Calculated properties

Task: estimate the r²SCAN result for La$_2$CuZn$_3$Al$_4$ in P$\bar{4}$m2.
Answer: reflectance (450 nm) 56 %, reflectance (550 nm) 56 %, reflectance (633 nm) 56 % and reflectance (650 nm) 56 %

Task: estimate the r²SCAN result for ZrNiSi in Pnma.
Answer: reflectance (450 nm) 49 %, reflectance (550 nm) 48 %, reflectance (633 nm) 51 % and reflectance (650 nm) 51 %

Task: estimate the r²SCAN result for MoNi$_2$Pt$_2$ in C2/m.
Answer: reflectance (450 nm) 69 %, reflectance (550 nm) 69 %, reflectance (633 nm) 67 % and reflectance (650 nm) 67 %

Q: What does r²SCAN give for La$_2$PtSn$_3$ in Cm?
A: The reflectance (450 nm) is 51 %, the reflectance (550 nm) is 54 %, the reflectance (633 nm) is 56 % and the reflectance (650 nm) is 56 %.